First-principles data

Task: estimate the PBEsol result for HfZrTi2Ge4Si4 (space group C2) (+1.2% uniaxial strain along [100]).
Answer: longest distance from Hf to its first shell of neighbours 2.891 Å and mean transverse strain -0.205 %